DFT (r2SCAN) run on •Si≡(Ge,O,Si) dangling bond near the interface of the HfO₂/SiO₂/Si₀.₅Ge₀.₅(001) stack with the Si₀.₅Ge₀.₅ strained to Si, 0.4 Å into the Si0.5Ge0.5 from interface 4, the lower (001) face of Si0.5Ge0.5 against SiO2, total charge 0, reaction: among the atoms of Si• + HF, a step that breaks Hf-F and forms Si-F (remark: one path at one site in one model; the reactants have a lower arrangement; the products have a lower arrangement; not checked against measurements) finished: total-energy change from initial to final state = 0.83 eV
DFT (r2SCAN) run on oxygen vacancy near the a-Al₂O₃/a-SiO₂ interface, 2.1 Å into the amorphous Al2O3 from interface 1, total charge 0, reaction: the O vacancy + H2 → 2 H on its cations (remark: one path at one site in one model; not checked against measurements) finished: total-energy change from initial to final state = -1.73 eV
hybrid DFT (HSE06) run on regular Hf-O bond in the interfacial region of orthorhombic Hf₀.₅Zr₀.₅O₂(100) on amorphous Al₂O₃, 0.0 Å into the amorphous Al2O3 from interface 1, total charge 0, reaction: among the atoms of Hf-O + H2O, a step that breaks Al-O, Al-O, Al-O and O-H and forms Zr-O, Hf-O, Al-O, Al-O, Al-O and O-H (remark: one path at one site in one model; not checked against measurements) finished: total-energy change from initial to final state = 0.03 eV
DFT (r2SCAN) run on a Si dangling bond (backed by three Si) near the interface of Al2O3 on Si(001), 0.5 Å into the Si from interface 2, the lower (001) face of Si against Al2O3, total charge 0, reaction: among the atoms of Si• + HCl, a step that breaks O-H (remark: one path at one site in one model; the start was held apart, and is no minimum; the path dips below its end; the start differs between HSE06 and r2SCAN; not checked against measurements) finished: total-energy change from initial to final state = 0.20 eV
RPBE run on O dangling bond (backed by one Hf) near the interface of amorphous HfO₂ on monolayer MoS₂, 1.4 Å into the amorphous HfO2 from interface 1, total charge 0, reaction: O-H + H′2 → O-H′ + HH′ (remark: one path at one site in one model; not checked against measurements) finished: total-energy change from initial to final state = 0.00 eV
hybrid DFT (HSE06) run on threefold-coordinated Ge with a dangling bond, bonded to two Ge and one Si, near the interface of SiO₂ on strain-relaxed Si₀.₂₅Ge₀.₇₅(001), 0.5 Å into the Si0.25Ge0.75 from interface 2, total charge 0, reaction: Ge• + HCl → Ge-Cl + H (remark: one path at one site in one model; not checked against measurements) finished: total-energy change from initial to final state = 1.20 eV